Simulation summary

At the DFT (r2SCAN) level, CaWON2 [P1] (remark: signs depend on the cell's orientation) shows a piezoelectric matrix element e21 (stress-charge form) of -0.44 C/m2, a piezoelectric matrix element e22 (stress-charge form) of 1.60 C/m2, a piezoelectric matrix element e23 (stress-charge form) of -0.02 C/m2, a piezoelectric matrix element e24 (stress-charge form) of -1.94 C/m2, a piezoelectric matrix element e25 (stress-charge form) of -0.61 C/m2 and a piezoelectric matrix element e26 (stress-charge form) of -0.96 C/m2.
At the DFT (r2SCAN) level, orthorhombic B4O7Pb [Pmn21] (remark: signs depend on the cell's orientation) shows a piezoelectric matrix element e15 (stress-charge form) of 0.45 C/m2, a piezoelectric matrix element e24 (stress-charge form) of 0.49 C/m2, a piezoelectric matrix element e31 (stress-charge form) of 1.01 C/m2, a piezoelectric matrix element e32 (stress-charge form) of 1.03 C/m2 and a piezoelectric matrix element e33 (stress-charge form) of 0.29 C/m2.
At the r2SCAN+rVV10 and r2SCAN level, Ga2SbAs [I-42d] (remark: signs depend on the cell's orientation) shows a piezoelectric matrix element e14 (stress-charge form) of 0.23 C/m2 and a piezoelectric matrix element e36 (stress-charge form) of 0.23 C/m2.
According to r2SCAN+U and HSE06, monoclinic Co3FeO16P4 [Pm] (remark: signs depend on the cell's orientation) has a piezoelectric matrix element e31 (stress-charge form) of -0.14 C/m2, a piezoelectric matrix element e32 (stress-charge form) of 0.07 C/m2, a piezoelectric matrix element e33 (stress-charge form) of 0.37 C/m2 and a piezoelectric matrix element e35 (stress-charge form) of 0.14 C/m2.
At the DFT (r2SCAN) level, monoclinic Ag3F7Ge [Cm] (remark: signs depend on the cell's orientation) shows a piezoelectric matrix element e31 (stress-charge form) of -0.33 C/m2, a piezoelectric matrix element e32 (stress-charge form) of -0.06 C/m2, a piezoelectric matrix element e33 (stress-charge form) of -0.50 C/m2 and a piezoelectric matrix element e35 (stress-charge form) of 0.10 C/m2.
According to r2SCAN+rVV10 and r2SCAN, monoclinic BS4SbSn [P21] (remark: signs depend on the cell's orientation) has a piezoelectric matrix element e14 (stress-charge form) of 0.01 C/m2, a piezoelectric matrix element e16 (stress-charge form) of -0.09 C/m2, a piezoelectric matrix element e21 (stress-charge form) of -0.44 C/m2, a piezoelectric matrix element e22 (stress-charge form) of 0.09 C/m2, a piezoelectric matrix element e23 (stress-charge form) of -0.16 C/m2 and a piezoelectric matrix element e25 (stress-charge form) of 0.29 C/m2.
At the r2SCAN and PBEsol+U level, Ba3V2O3S4 [P63] (remark: signs depend on the cell's orientation) shows a piezoelectric matrix element e14 (stress-charge form) of 0.14 C/m2, a piezoelectric matrix element e15 (stress-charge form) of -0.10 C/m2, a piezoelectric matrix element e31 (stress-charge form) of -0.22 C/m2 and a piezoelectric matrix element e33 (stress-charge form) of 0.37 C/m2.
According to r2SCAN+rVV10 and r2SCAN, triclinic In2Se3TeZn [P1] (remark: signs depend on the cell's orientation) has a piezoelectric matrix element e11 (stress-charge form) of 0.03 C/m2, a piezoelectric matrix element e12 (stress-charge form) of 0.01 C/m2, a piezoelectric matrix element e13 (stress-charge form) of 0.00 C/m2, a piezoelectric matrix element e14 (stress-charge form) of -0.15 C/m2, a piezoelectric matrix element e15 (stress-charge form) of 0.03 C/m2 and a piezoelectric matrix element e16 (stress-charge form) of 0.01 C/m2.
According to r2SCAN+rVV10 and r2SCAN, (H3O)Al(H5O2)F5·2H2O [Pc] (remark: signs depend on the cell's orientation) has a piezoelectric matrix element e31 (stress-charge form) of -0.01 C/m2, a piezoelectric matrix element e32 (stress-charge form) of 0.03 C/m2, a piezoelectric matrix element e33 (stress-charge form) of 0.35 C/m2 and a piezoelectric matrix element e35 (stress-charge form) of -0.03 C/m2.
According to DFT (r2SCAN), triclinic B2BaSe6Si [P1] (remark: signs depend on the cell's orientation) has a piezoelectric matrix element e21 (stress-charge form) of 0.07 C/m2, a piezoelectric matrix element e22 (stress-charge form) of 0.02 C/m2, a piezoelectric matrix element e23 (stress-charge form) of 0.01 C/m2, a piezoelectric matrix element e24 (stress-charge form) of 0.14 C/m2, a piezoelectric matrix element e25 (stress-charge form) of 0.07 C/m2 and a piezoelectric matrix element e26 (stress-charge form) of -0.22 C/m2.
According to DFT (r2SCAN), cubic MoNa2O6Se [P213] (remark: signs depend on the cell's orientation) has a piezoelectric matrix element e14 (stress-charge form) of 0.32 C/m2.
At the DFT (r2SCAN) level, C40 CrSi2 [P6222] (remark: signs depend on the cell's orientation) shows a piezoelectric matrix element e14 (stress-charge form) of -0.26 C/m2.
At the r2SCAN+rVV10 and r2SCAN level, tetragonal AlGaMgSe4 [I-4] (remark: signs depend on the cell's orientation) shows a piezoelectric matrix element e14 (stress-charge form) of 0.15 C/m2, a piezoelectric matrix element e15 (stress-charge form) of -0.03 C/m2, a piezoelectric matrix element e31 (stress-charge form) of -0.03 C/m2 and a piezoelectric matrix element e36 (stress-charge form) of 0.21 C/m2.
At the DFT (r2SCAN) level, triclinic Lu5O24Y11 [P1] (remark: signs depend on the cell's orientation) shows a piezoelectric matrix element e11 (stress-charge form) of -0.07 C/m2, a piezoelectric matrix element e12 (stress-charge form) of -0.02 C/m2, a piezoelectric matrix element e13 (stress-charge form) of -0.01 C/m2, a piezoelectric matrix element e14 (stress-charge form) of 0.01 C/m2, a piezoelectric matrix element e15 (stress-charge form) of 0.00 C/m2 and a piezoelectric matrix element e16 (stress-charge form) of 0.00 C/m2.
At the r2SCAN+rVV10 and r2SCAN level, orthorhombic In2S3 [Cmc21] (remark: signs depend on the cell's orientation) shows a piezoelectric matrix element e15 (stress-charge form) of -0.33 C/m2, a piezoelectric matrix element e24 (stress-charge form) of -0.08 C/m2, a piezoelectric matrix element e31 (stress-charge form) of -0.27 C/m2, a piezoelectric matrix element e32 (stress-charge form) of -0.09 C/m2 and a piezoelectric matrix element e33 (stress-charge form) of 0.25 C/m2.
At the DFT (r2SCAN) level, orthorhombic B2Bi2O7Zn [Pba2] (remark: signs depend on the cell's orientation) shows a piezoelectric matrix element e15 (stress-charge form) of -0.03 C/m2, a piezoelectric matrix element e24 (stress-charge form) of 0.37 C/m2, a piezoelectric matrix element e31 (stress-charge form) of 0.05 C/m2, a piezoelectric matrix element e32 (stress-charge form) of 0.63 C/m2 and a piezoelectric matrix element e33 (stress-charge form) of 0.41 C/m2.